Simulation summary

## orthorhombic Ge$_2$Nb$_5$Sn in Fmmm, no. 69
optB88-vdW results
density of electronic states g(E) within roughly 0.4 eV on either side of the Fermi level: 0.473 states/eV per atom

## Zr5AgIn4 in P4/mmm, (110) surface, 8.8 Å film
PBEsol results
surface formation energy: 1.5 J/m²

## Sc5RhAg4 in P4/mmm, Ta substituting for Sc (next to 8 Ag), 1 in 20
r2SCAN+D3(BJ) results
remark: doubtful: it includes the strain energy of another functional's geometry
substitution energy E$_{sub}$: 2.3 eV

## tetragonal AlFeGa$_4$ in I4/mcm, no. 140
vdW-DF2 results
formation energy: 0.0 eV/atom

## Nb4GeC2Sb in P-6m2, (11-20) surface, 4.9 Å film
r2SCAN results
average nearest-neighbor distance ⟨d$_{NN}$⟩: 2.273 angstrom
slab thickness between the outermost nuclei: 4.098 angstrom
minimum atomic pair distance r$_{min}$: 2.071 angstrom

## Zr3CrAl2C2 in P3m1, neutral Al-on-Zr antisite (site 1 of 3), 32-atom cell, from the pure elements
PBEsol results
defect formation energy: 1.9 eV

## RbKAgP in P21/m
PBEsol results
mean atomic volume: 29 A^3/atom

## monoclinic Ag$_2$SnTe$_3$ in Cc, no. 9
LDA results
remark: doubtful: it includes the strain energy of another functional's geometry
formation energy: 0.0 eV/atom

## rhombohedral CuPt$_2$Sc$_4$Zn in R-3m, no. 166
MACE-MPA-0 (machine-learned potential) results
minimum optical phonon frequency ω$_{min}$ at the Γ point (imaginary modes negative): 45.55 cm-1

## orthorhombic MgPt$_4$ScSi$_2$ in Amm2, no. 38, neutral Si monovacancy (VSi) (9-fold site), relative to the pure elements, supercell of 24 atoms
PBEsol results
defect formation energy: 2.3 eV

## W2Mo4C5Si in P3m1, Sb substituting for Si, 1 in 4
r2SCAN results
density of electronic states g(E) within roughly 0.4 eV on either side of the Fermi level: 0.352 states/eV per atom

## tetragonal CSi$_4$Sn$_3$ in P-4m2, no. 115
HSE06 results
computed bandgap energy: 0.0 eV

## tetragonal PdRh$_5$(110) surface in P4/mmm, no. 123, 5.7 Å slab
vdW-DF results
work function Φ: 4.8 eV

## tetragonal Al$_4$Ca$_3$Pd$_4$ in I-42m, no. 121, neutral Al on the Pd site (AlPd), 33-atom supercell
rev-vdW-DF2 results
density of electronic states g(E) within roughly 0.4 eV on either side of the Fermi level: 0.443 states/eV per atom

## tetragonal BrPZn$_2$ in P-4m2, no. 115, neutral Br monovacancy (VBr), 32-atom supercell
DD-RSH-CAM results
remark: doubtful: the moment doesn't fit the electron count, so bands are partly filled on this k-mesh
computed widest gap in the density of states around E$_F$: 1.376 eV
computed highest occupied to lowest unoccupied eigenvalue gap: 0.000 eV
net spin magnetisation per cell: 0.750 μ_B
largest on-site spin moment: 0.026 μ_B

## triclinic Ge$_2$PS$_3$Sc$_6$ in P-1, no. 2, O substituting for S (OS) (site 1 of 2), site fraction 1/9
HSE06 results
density of electronic states g(E) within roughly 0.4 eV on either side of the Fermi level: 0.187 states/eV per atom

## rhombohedral Al$_6$Ge$_5$ in R-3c, no. 167, Mg substituting for Ge (MgGe) (4-fold site), site fraction 1/20
PBEsol results
substitution energy E$_{sub}$: 1.7 eV

## cubic BaCoO$_6$SrU in F-43m, no. 216
MACE-MPA-0 (machine-learned potential) results
Debye temperature from elastic constants: 184.0 K

## trigonal Br$_6$CoCs$_2$Sc in P-3m1, no. 164
AM05 results
computed widest gap in the density of states around E$_F$: 0.532 eV
computed highest occupied to lowest unoccupied eigenvalue gap: 0.532 eV

## tetragonal Al$_3$Sc$_5$ in I4/mmm, no. 139
r2SCAN results
density of electronic states g(E) within roughly 0.2 eV on either side of the Fermi level: 0.859 states/eV per atom

## monoclinic O$_5$SnTe in C2/c, no. 15
r2SCAN results
formation energy: -1.2 eV/atom

## orthorhombic BaPdS$_2$ in Cmcm, no. 63
r2SCAN results
a: 6.825 angstrom
b-axis length: 10.71 angstrom
unit cell dimension c: 5.653 angstrom
crystal density: 4.949 g cm⁻³
average nearest-neighbor distance ⟨d$_{NN}$⟩: 2.569 angstrom
average distance between S and its 2 nearest neighbours: 2.371 angstrom

## Sc5CoAg4 in P4/mmm, (110) surface, 6.9 Å film
r2SCAN results
surface formation energy: 1.3 J/m²

## tetragonal Hf$_5$Ru$_4$V in P4/mmm, no. 123
N12 results
remark: not the ground state; doubtful: it includes the strain energy of another functional's geometry
formation energy: -0.6 eV/atom

## hexagonal As$_2$MoSc$_6$ in P-62m, no. 189, Ta substituting for Sc (TaSc) (12-fold site), site fraction 1/18
r2SCAN+rVV10 results
density of electronic states g(E) within roughly 0.4 eV on either side of the Fermi level: 0.669 states/eV per atom

## Cu3Au-type InNi$_3$
rev-vdW-DF2 results
density of electronic states g(E) within roughly 0.4 eV on either side of the Fermi level: 1.137 states/eV per atom
spin polarization around the Fermi energy: -27.60 %
largest on-site spin moment: 0.247 μ_B

## orthorhombic ordered Ga$_{0.75}$Al$_{0.25}$Sb in C222$_1$, no. 20, Sn substituting for Sb (SnSb) (next to 4 Ga), site fraction 1/16
MS1 results
computed widest gap in the density of states around E$_F$: 0.426 eV
computed highest occupied to lowest unoccupied eigenvalue gap: 0.000 eV

## ZrTa2AlC2 in P63/mmc, Hf substituting for Zr, 1 in 8
r2SCAN results
density of electronic states g(E) within roughly 0.4 eV on either side of the Fermi level: 0.268 states/eV per atom

## hexagonal AuC$_2$CuV$_4$ in P-6m2, no. 187
HSE06 results
density of electronic states g(E) within roughly 0.4 eV on either side of the Fermi level: 0.468 states/eV per atom

## Pd4Au3In2 in C2/m, (001) surface, 8.3 Å film
HSE06 results
computed bandgap energy: 0.0 eV

## orthorhombic In$_2$Pd$_4$ScZn in Immm, no. 71
r2SCAN results
crystal density: 9.510 g cm⁻³
average nearest-neighbor distance ⟨d$_{NN}$⟩: 2.745 angstrom
a: 6.446 angstrom
b-axis length: 6.560 angstrom
unit cell dimension c: 12.65 angstrom
average distance between In and its 8 nearest neighbours: 2.797 angstrom

## monoclinic ordered NbAs$_{0.25}$P$_{0.75}$ in Pm, no. 6, Ge substituting for As (GeAs) (site 2 of 2), site fraction 1/4
HSE06 results
remark: doubtful: it includes the strain energy of another functional's geometry
substitution energy E$_{sub}$: 1.2 eV